Compound; Symmetry; Case; Method; Result
ordered In0.5Ga0.5N; Cm; substitutional tin impurity at the gallium site (Sn_Ga) (site 2 of 3), 1 out of 9; r2SCAN; energy of substitution 1.88 eV
Y2InN3; Immm; neutral Y vacancy, 30-atom cell, from the pure elements; PBE; E_form 8.42 eV